| crystal | symmetry | system | theory | energy gap E$_g$ of the HSE06 starting point for one-shot GW [eV] |
|---|---|---|---|---|
| Cu$_3$O$_4$Si | I$\bar{4}$2m, tetragonal | - | DFT (HSE06) | 1.23 |
| O$_4$VZr | P2/c, monoclinic | - | DFT (HSE06) | 2.94 |
| O$_4$Ti$_2$V | C2/m, monoclinic | start: HSE06 | DFT (HSE06) | 2.11 |
| O$_6$Si$_2$V | C2/c, monoclinic | - | DFT (HSE06) | 2.64 |